Calculated properties

Formula & System & Method & Remark & Result \\
\hline
O-site N near the a-Al$_{2}$O$_{3}$/a-InGa$_{3}$Zn$_{2}$O$_{8}$ interface & 1.8 Å deep in the a-Al$_{2}$O$_{3}$ layer measured from interface 1, bonded to 2 Al and 1 Ga & HISS & one site in one model; the same calculation in HSE06 missed its lab check & Fermi level above the amorphous InGa$_{3}$Zn$_{2}$O$_{8}$ VBM at which charge states +1 and 0 have equal formation energy 2.34 eV; Fermi level above the amorphous InGa$_{3}$Zn$_{2}$O$_{8}$ VBM at which charge states 0 and -1 have equal formation energy 3.21 eV \\
Zn on Hf's site near the interface of amorphous HfO2 on amorphous InGa3Zn2O8 & 0.1 Å into the amorphous InGa3Zn2O8 from interface 1, at a site bonded to 6 O & TASK & one site in one model; the glass itself may hold the carrier; includes a wider rearrangement of the stack; involves a charge at which the stack's own anions bond to each other; not converged with the cell's size; its depth differs with its charge; the same calculation in HSE06 missed its lab check & Fermi level above the amorphous InGa$_{3}$Zn$_{2}$O$_{8}$ VBM at which charge states +1 and -2 have equal formation energy 0.82 eV \\